{"formula": "HfZrCN", "sg": "R3m", "case": "neutral Zr_Hf, 28-atom cell", "xc": "PBE", "density of electronic states g(E) within roughly 0.4 eV on either side of the Fermi level [states/eV per atom]": 0.250}
{"formula": "Si2GeC", "sg": "P-4m2", "xc": "rSCAN", "density of electronic states g(E) within roughly 0.4 eV on either side of the Fermi level [states/eV per atom]": 0.121}
{"formula": "HfNb2Mo3N6", "sg": "P-6m2", "case": "C substituting for N (site 1 of 3), 4.17% C", "xc": "PBEsol", "density of electronic states g(E) within roughly 0.4 eV on either side of the Fermi level [states/eV per atom]": 0.409}
{"formula": "half-Heusler MnCoSb", "sg": "F-43m", "case": "Ni substituting for Co, 1 in 8", "xc": "PBEsol", "density of electronic states g(E) within roughly 0.4 eV on either side of the Fermi level [states/eV per atom]": 0.601, "net magnetic moment of the simulation cell (spin only) [μB]": 25.28, "largest local spin magnetic moment μ_spin [μB]": 3.479}
{"formula": "R8 Ge", "sg": "R-3", "case": "P substituting for Ge (site 2 of 2), 1 in 32", "xc": "r²SCAN+SOC", "density of electronic states g(E) within roughly 0.4 eV on either side of the Fermi level [states/eV per atom]": 0.166}
{"formula": "HfZrTi2Si8", "sg": "C2", "case": "As substituting for Si (site 4 of 6), 1 in 24", "xc": "r2SCAN", "density of electronic states g(E) within roughly 0.4 eV on either side of the Fermi level [states/eV per atom]": 0.285}
{"formula": "Ti2CO", "sg": "R-3m", "case": "F_O, 1 in 7", "xc": "PBEsol", "density of electronic states g(E) within roughly 0.4 eV on either side of the Fermi level [states/eV per atom]": 0.417}
{"formula": "TaW2MoN4", "sg": "P3m1", "xc": "PBE", "density of electronic states g(E) within roughly 0.4 eV on either side of the Fermi level [states/eV per atom]": 0.352}
{"formula": "Co2NiSi6", "sg": "P-3m1", "xc": "PW91", "density of electronic states g(E) within roughly 0.4 eV on either side of the Fermi level [states/eV per atom]": 0.226}
{"formula": "W3MoS4Te4", "sg": "Pm", "case": "neutral Vac_S (site 4 of 4), 24-atom cell", "xc": "r²SCAN+D3(BJ)", "remark": "doubtful", "density of electronic states g(E) within roughly 0.4 eV on either side of the Fermi level [states/eV per atom]": 0.305}
{"formula": "TaNbS4", "sg": "P-6m2", "xc": "r²SCAN+SOC", "remark": "doubtful", "density of electronic states g(E) within roughly 0.4 eV on either side of the Fermi level [states/eV per atom]": 0.634}
{"formula": "TaWMo2Si8", "sg": "Pmmm", "case": "neutral Ta_Si (next to 4 Mo, 5 Si and 1 Ta), 24-atom cell", "xc": "r2SCAN", "density of electronic states g(E) within roughly 0.4 eV on either side of the Fermi level [states/eV per atom]": 0.212}
{"formula": "HfTaZr6Si8", "sg": "Pm", "xc": "PBE", "density of electronic states g(E) within roughly 0.4 eV on either side of the Fermi level [states/eV per atom]": 0.340, "mixing enthalpy with respect to Pm HfZr3Si4 and Pm TaZr3Si4 [meV per atom]": -0.557}
{"formula": "WGeSi", "sg": "I4mm", "case": "Zn substituting for Ge, 1 in 9", "xc": "rev-vdW-DF2", "density of electronic states g(E) within roughly 0.4 eV on either side of the Fermi level [states/eV per atom]": 0.254}
{"formula": "palladium silicide", "sg": "I4/mmm", "case": "neutral Si_i, under +1.5% of biaxial strain in the (001) plane, 24-atom cell", "xc": "LDA", "density of electronic states g(E) within roughly 0.4 eV on either side of the Fermi level [states/eV per atom]": 0.469}
{"formula": "Hf2ZrCN2", "sg": "P3m1", "case": "Bi_Hf (next to 3 C and 3 N), 1 in 8", "xc": "PBEsol", "density of electronic states g(E) within roughly 0.4 eV on either side of the Fermi level [states/eV per atom]": 0.253}